First-principles data

BaCaCdO3 (Cmcm) | SevenNet-l3i5 (machine-learned potential) | lowest zone-center optical phonon frequency (negative if imaginary): -36.97 1/cm
Cd3Se2Te (P3m1) | PET-OMAD-S (machine-learned potential) | lowest zone-center optical phonon frequency (negative if imaginary): 18.65 1/cm
orthorhombic copper germanate (Pmma, #51), biaxially strained by -0.5% in the (001) plane | HSE06+D3(BJ) (remark: not the ground state) | lowest zone-center optical phonon frequency (negative if imaginary): 56.31 1/cm
Ni3RhTa2 (R-3m, #166) | HSE06 | lowest zone-center optical phonon frequency (negative if imaginary): -36.49 1/cm
Ga3Ge3S2Sb3Se (P31m, #157), uniaxial strain ∥ [11-20]: -1% | HSE06+D3(BJ) | lowest zone-center optical phonon frequency (negative if imaginary): 55.05 1/cm
HfMo6Ti (Cmmm, #65) | MACE-MPA-0 (machine-learned potential) | lowest zone-center optical phonon frequency (negative if imaginary): 136.9 1/cm
Rb2Ba2BiSb (P-4m2) | PBE0 | lowest zone-center optical phonon frequency (negative if imaginary): 25.48 1/cm
CaPbF6 (R-3) | PBEsol (remark: doubtful: two programs disagree under PBEsol) | lowest zone-center optical phonon frequency (negative if imaginary): -74.84 1/cm
Mg3Pd4Zn2 (P-3m1, #164) | PET-MAD-S 1.6 (machine-learned potential) | lowest zone-center optical phonon frequency (negative if imaginary): 69.98 1/cm
LuCu4In (F-43m), +3.6% biaxial strain in the (001) plane, other dimensions held | HSE06 | lowest zone-center optical phonon frequency (negative if imaginary): 93.97 1/cm
Ag2CsH5K2 (C2/m, #12), fixed CsK2Na2H5 cell | SevenNet-l3i5 (machine-learned potential) | lowest zone-center optical phonon frequency (negative if imaginary): -474.5 1/cm
2H-niobium disulphide, +3% strain along [11-20], no Poisson relaxation | rVV10 | lowest zone-center optical phonon frequency (negative if imaginary): 30.56 1/cm